First-principles data

adsorbed NH2NH on Ir(111) with preadsorbed CO at 7.8 per nm², 1.03 nm² cell / optB88-vdW//rev-vdW-DF2 (remark: the same calculation in rev-vdW-DF2 missed its lab check on clean surfaces; the layer rearranges into a higher form than its reference, and a lower one may exist) / reaction energy of formation from gaseous NH3 and gaseous H2: 0.81 eV / coverage-induced change in adsorption energy from the clean surface (positive if weaker): 0.40 eV